First-principles data

HSEsol predicts that Pb2CsF5(100) surface [I4/mmm, No. 139] (4.7 Å thin film) (remark: doubtful: the cells may differ in a second way, such as a distortion that only some of them made, so their differences needn't come from the stated change) has a calculated smallest direct gap of 5.774 eV.
HSE06 hybrid DFT gives Al2Nb3ZrC2(11-20) surface [P3m1, No. 156] (7.8 Å thin film) a density of states within about 0.2 eV of the Fermi level of 0.387 states/eV per atom.
MACE-MPA-0 (machine-learned potential) gives Pt2KCsO4 [Amm2, No. 38] (remark: doubtful: it relaxed to a cell whose proportions differ from the given one's by over 8%; without LO-TO splitting) a highest zone-center phonon frequency of 509 cm-1.
GGA-PBEsol gives Sn2Ni3Sb2 [P1, No. 1] a density of states within about 0.4 eV of the Fermi level of 0.429 states/eV per atom.
HSE06 hybrid DFT gives a neutral Ga vacancy (next to 1 As and 3 Sb) in InGa4AsSb4 [Cm] (30-atom cell) (remark: doubtful) a calculated widest gap near the Fermi level of 0.381 eV.
MS1 predicts that BiRhSe(001) surface [P2_13, No. 198] (9.4 Å thin film) has an electron affinity of 4.56 eV.
r2SCAN meta-GGA gives SnAu3La3Mg2(010) surface [Amm2, No. 38] (6.5 Å thin film) a density of states within about 0.2 eV of the Fermi level of 0.942 states/eV per atom.
r2SCAN meta-GGA predicts that aluminum on the platinum site in delafossite CoPtO2 (1-in-7 replacement) has a substitution energy of -2.85 eV.
PBEsol+DMFT gives VHf2C3(10-10) surface [P-3m1, No. 164] (10.9 Å thin film) a largest lasting moment of a d shell in the paramagnet of 0.215 μB, a largest instantaneous moment of a d shell of 1.767 μB and a mass enhancement of the quasiparticles of 1.107.
GGA-PBEsol gives InSb2Se(100) surface [P-1, No. 2] (8.0 Å thin film) a surface energy of 0.45 J/m2.
r²SCAN+rVV10 gives Fe2Co2Ge [R-3m] a net magnetic moment of 1.73 μB/atom.
HSE06 hybrid DFT gives Al2SiTe(110) surface [I-42d, No. 122] (10.5 Å thin film) a surface energy of 0.71 J/m2.
DFT-LDA gives a sheet of Cu2SnBr6 [R-3] (4 layers) an ionization energy of 6.10 eV.
r2SCAN meta-GGA predicts that SnPb2Mg2S5(11-20) surface [R3m, No. 160] (3.9 Å thin film) has a surface energy of 0.19 J/m2.
HSE06 hybrid DFT gives Al4AgLaGe2(10-10) surface [R-3m, No. 166] (6.1 Å thin film) a calculated band gap of 0.00 eV.
PET-OMat-S+D3(BJ) (machine-learned potential) gives Hg2ZnSe3 [P1, No. 1] a bulk modulus of 43 GPa.
r2SCAN meta-GGA gives Mo substituting for Ti in NiAs-type TiSe [P63/mmc] (1 in 18) a substitution energy of 2.22 eV.
TM gives hafnium on the titanium site in TiCu2Rb2S4 [P4_2/mcm, No. 132] (1-in-4 replacement) (remark: doubtful: it includes the strain energy of another functional's geometry) a substitution energy of -0.03 eV.
vdW-DF2 gives Sr2NF [Fd-3m, No. 227] a mean electron effective mass of 0.35 m_e.
r2SCAN meta-GGA gives elpasolite CrNaK2F6(110) surface (5.8 Å thin film) an electron affinity of 1.84 eV.
vdW-DF-cx gives phosphorus on the selenium site in ReTa3S6Se2 [Cm, No. 8] (1-in-4 replacement) a density of states within about 0.4 eV of the Fermi level of 0.351 states/eV per atom.
HSE06 hybrid DFT gives selenium on the sulfur site in Bi2La3S [P-3m1, No. 164] (1-in-4 replacement) a density of states within about 0.4 eV of the Fermi level of 0.291 states/eV per atom.
HSE06+D3 predicts that an isolated sheet of GaTeSiAs [P3m1, No. 156] (3-layer) (remark: doubtful) has a calculated band gap of 1.07 eV.
rVV10 gives Bi2In2Te3S3 [Pm] a formation energy of -0.36 eV/atom.
HSE12s predicts that an isolated sheet of Pb2BaC2O6F2 [R-3m, No. 166] (3-layer) has a calculated band gap of 5.05 eV.
HSEsol gives Nb3TiC3(11-20) surface [R3m, No. 160] (4.6 Å thin film) a work function of 3.65 eV.
HSE06 hybrid DFT predicts that Zn2CdMg2Se5(100) surface [Imm2, No. 44] (4.1 Å thin film) has an ionization energy of 6.62 eV.
r2SCAN meta-GGA predicts that Ti2LaSrO6 [P4/mmm, No. 123] has a volume of 12.1 Å³/atom.
MACE-MPA-0 (machine-learned potential) gives neutral antisite indium on the tin sublattice in SnIn5Y2 [Pbam, No. 55] (32-atom supercell, elemental reference states) a formation energy of 0.05 eV.
HSE06 hybrid DFT predicts that a neutral boron vacancy (next to 2 N and 2 P) in B5N4P [Imm2, No. 44] (70 atoms/cell) has a calculated widest gap near the Fermi level of 2.352 eV and a calculated gap between filled and empty levels of 0.000 eV.
r²SCAN+D3(BJ) predicts that W6NbTaS12Se4 [Imm2, No. 44] has a mean distance from Ta to its 6 nearest neighbours of 2.546 Å.
GGA-PBEsol predicts that GaPdY2(110) surface [P4/mmm, No. 123] (9.9 Å thin film) (remark: doubtful) has a density of states within about 0.2 eV of the Fermi level of 0.688 states/eV per atom.